HfTiGe4 (C2/m), (110) surface, 5.9 Å film
functional: hybrid DFT (HSE06)
N(E) within ~0.2 eV of EF: 0.359 states/eV per atom

LuAgSn, film with its surfaces parallel to the (10-10) planes, thickness ~8 Å, Cu replacing the outermost Ag atoms
functional: hybrid DFT (HSE06)
calculated electronic band gap: 0.00 eV

ScMn2Al5 (I4/mmm)
functional: LDA (VWN)
N(E) within ~0.4 eV of EF: 0.534 states/eV per atom
spin polarisation in the vicinity of the Fermi level: -15.84 %
highest spin moment of any atom: 2.321 Bohr magnetons

RhPt (P4/nmm), neutral rhodium-on-platinum antisite (Rh_{Pt}), 32-atom simulation cell, Rh-rich chemical potentials
functional: DFT (r2SCAN)
formation energy: -0.04 eV

ordered In0.75Ga0.25P0.25Sb0.75 (R3m), neutral gallium self-interstitial (Ga_{i}), simulation box of 32 atoms
functional: MS1
N(E) within ~0.4 eV of EF: 0.144 states/eV per atom

AmCl3 (P6_3/m)
functional: PBEsol+U
net magnetic moment μ: 1.50 μB per atom

Ba6Mo3WO18 (R3)
functional: DFT (PBEsol)
formation energy referenced to the R-3c phases of Ba3W2O9 and Ba3Mo2O9: -0.512 meV/atom
directionally averaged hole effective mass (harmonic mean): 5.239 mₑ

Pt3AgCu8 (C2/m)
functional: hybrid DFT (HSE06)
N(E) within ~0.4 eV of EF: 0.241 states/eV per atom

RhPoAt (C2/m), sheet, 1 layer
functional: HSE06+D3(BJ)
calculated smallest valence-to-conduction band gap at the same k-point: 1.618 eV

Cs2RhF4Cl2(100) (I4/mmm), 3.5 Å thick film
functional: hybrid DFT (HSE06)
calculated electronic band gap: 2.25 eV

MgCd2S3(10-10) (P-3m1), 6.5 Å thick film
functional: hybrid DFT (HSE06)
valence band maximum below the vacuum level: 5.34 eV

δ-Pd2Al3 (P-3m1), lead replacing aluminum (Pb_{Al}) (11-fold site), on 1 of 27 sublattice sites
functional: optB88-vdW
N(E) within ~0.4 eV of EF: 0.244 states/eV per atom

Zr2PdNi3In2 (P-4m2), titanium replacing zirconium (Ti_{Zr}), on 1 of 8 sublattice sites
functional: N12
remark: doubtful: it includes the strain energy of another functional's geometry
ΔE_sub: 0.45 eV

ordered In0.2Ga0.8As0.4Sb0.6(100) (I-4m2), 8.5 Å thick film
functional: r2SCAN+rVV10
valence band maximum below the vacuum level: 4.68 eV

Zr2N2O (I4/mmm), (100) surface, 6.0 Å film
functional: hybrid DFT (HSE06)
calculated smallest valence-to-conduction band gap at the same k-point: 3.623 eV

NbWCl8 (C2)
functional: DFT-LDA
N(E) within ~0.4 eV of EF: 0.444 states/eV per atom

Mg7Y3Ru (P6_3/mmc), tantalum replacing yttrium (Ta_{Y}), on 1 of 12 sublattice sites
functional: hybrid DFT (HSE06)
ΔE_sub: 1.99 eV

TaPd2Cu (I4/mmm), (100) surface, 5.8 Å film
functional: rev-vdW-DF2
N(E) within ~0.2 eV of EF: 1.198 states/eV per atom

In2AuCoSb2, film with its surfaces parallel to the (11-20) planes, slab thickness of about 9 Å, indexed in the ordered cell, In atoms nearest the surface replaced with Ga
functional: DFT (r2SCAN)
vacuum work function: 4.54 eV

CrMn2Ni(110) (Fm-3m), 6.0 Å thick film
functional: DFT (r2SCAN)
surface energy σ: 1.71 J/m²

ZrTiVSe6 (Cm)
functional: vdW-DF2
N(E) within ~0.4 eV of EF: 0.503 states/eV per atom
spin polarisation in the vicinity of the Fermi level: 60.91 %
highest spin moment of any atom: 1.258 Bohr magnetons
formation energy referenced to the C2/m phases of Ti2VSe6 and Zr2VSe6: 6.455 meV/atom

Sr2Rh5Zn5 (Pmmm), calcium replacing strontium (Ca_{Sr}) (next to 12 Rh and 6 Zn), on 1 of 4 sublattice sites
functional: hybrid DFT (HSE06)
remark: doubtful: it includes the strain energy of another functional's geometry
ΔE_sub: -0.05 eV

MgVO3 (Cmcm), (110) surface, 9.3 Å film
functional: DFT-LDA
remark: doubtful: it includes the strain energy of another functional's geometry
surface energy σ: 1.47 J/m²

Tl4InBr5 (I4/m), (100) surface, 10.3 Å film
functional: DFT (PBEsol)
surface energy σ: 0.11 J/m²